Calculated properties

With DFT (PBEsol), we obtain for polar orthorhombic (Pca21) Hf0.5Zr0.5O2 with Y on 6.25% of the cation sites and compensating vacancies on 1.56% of the O sites ((001) film at -2% biaxial strain, one quasi-random Hf15Zr15Y2O63 cell, uniform polarization reversal with oxygen crossing the cation planes, through Pbcm) (remark: not checked against measurements) a switching barrier of 143.5 meV per formula unit, an energy of the reversed state relative to the start, with the dopants left in place of 2.6 meV per formula unit and a spontaneous polarization (half the charge switched along c) of 66.0 μC/cm². Calculations on wurtzite Al0.75Sc0.25N with Y on 16.7% of the cation sites ((0001) film at -2% biaxial strain, one quasi-random Al28Sc12Y8N48 cell, uniform polarization reversal through the layered hexagonal structure) with HSE06 on r2SCAN+rVV10 geometries (remark: not checked against measurements) yield a switching barrier of 355.3 meV per formula unit. With DFT-LDA, we obtain for wurtzite AlN with 8.33% Be on the cation sublattice and 8.33% O on the anion sublattice (fully relaxed, one Al44Be4N44O4 SQS, lowest unconstrained polarization switching pathway found for 48 f.u.) (remark: not checked against measurements) a switching barrier of 83.3 meV per formula unit. Calculations on polar orthorhombic (Pca21) HfO2 with Ce on 12.5% of the cation sites, with the dopants filling adjacent cation planes in turn, normal to the polar phase's b axis (stress-free, Hf28Ce4O64 cell, uniform polarization reversal with the polar and spacer layers swapping roles) with DFT-LDA (remark: not checked against measurements; the band's highest image may be no saddle; another path to the same state is lower) yield a switching barrier of 111.8 meV per formula unit. With DFT (PBEsol), we obtain for lanthanum-doped wurtzite AlN (8.33% of cation sites) with dopants filling consecutive basal planes in turn (mechanically free, Al44La4N48 cell, lowest of the unconstrained pathways found for reversing the polarization of 48 formula units) (remark: not checked against measurements) a switching barrier of 70.1 meV per formula unit. With DFT-LDA, we obtain for polar Pca2₁ HfO2 containing Be on 3.12% of cation sites together with compensating O-site vacancies on 1.56% of O sites (cell relaxed to zero stress, single Hf31BeO63 SQS, all units switched together through Pbcm, oxygen penetrating the cation planes) (remark: not checked against measurements) a switching barrier of 159.8 meV per formula unit, an energy of the reversed state relative to the start, with the dopants left in place of 11.7 meV per formula unit and a spontaneous polarization (half the charge switched along c) of 69.9 μC/cm². Calculations on Ga-doped wurtzite AlN with Ga on 16.7% of cation sites (stress-free, single Al40Ga8N48 special quasirandom structure, collective polarization reversal through the hexagonal-BN-like intermediate) with r2SCAN+rVV10 (remark: not checked against measurements) yield a switching barrier of 289.1 meV per formula unit and an energy of the reversed state relative to the start, with the dopants left in place of 0.0 meV per formula unit. Calculations on wurtzite AlN with Ge on 18.8% of the cation sites and compensating vacancies on 6.25% of the cation sites (stress-free, one quasi-random Al36Ge9N48 cell, lowest unconstrained path found for polarization reversal in 48 formula units) with r2SCAN meta-GGA (remark: not checked against measurements) yield a switching barrier of 68.4 meV per formula unit. Calculations on polar orthorhombic (Pca21) HfO2 with Al on 3.12% of the cation sites, Sc on 3.12% of the cation sites and compensating vacancies on 1.56% of the O sites (stress-free, one quasi-random Hf30AlScO63 cell, uniform polarization reversal with oxygen crossing the cation planes, through Pbcm) with r2SCAN+rVV10 (remark: not checked against measurements) yield a switching barrier of 178.6 meV per formula unit, an energy of the reversed state relative to the start, with the dopants left in place of 21.2 meV per formula unit and a spontaneous polarization (half the charge switched along c) of 72.7 μC/cm². Calculations on Nd-doped wurtzite GaN with Nd on 4.17% of cation sites (fully relaxed, one Ga46Nd2N48 SQS, lowest unconstrained polarization switching pathway found for 48 f.u.) with DFT (PBEsol) (remark: not checked against measurements) yield a switching barrier of 103.1 meV per formula unit. With DFT-LDA, we obtain for polar orthorhombic (Pca21) ZrO2 with Ce on 9.38% of the cation sites (stress-free, one quasi-random Zr29Ce3O64 cell, uniform polarization reversal with the polar and spacer layers swapping roles) (remark: not checked against measurements) a switching barrier of 19.8 meV per formula unit, an energy of the reversed state relative to the start, with the dopants left in place of 0.0 meV per formula unit and a spontaneous polarization (half the charge switched along c) of 50.8 μC/cm². With r2SCAN+rVV10, we obtain for the polar Pca2₁ phase of HfO2 with 25 cat.% Zr (cell relaxed to zero stress, single Hf24Zr8O64 SQS, all units switched together through Pbcm, oxygen penetrating the cation planes) (remark: not checked against measurements) a switching barrier of 157.8 meV per formula unit, an energy of the reversed state relative to the start, with the dopants left in place of 0.0 meV per formula unit and a spontaneous polarization (half the charge switched along c) of 67.8 μC/cm².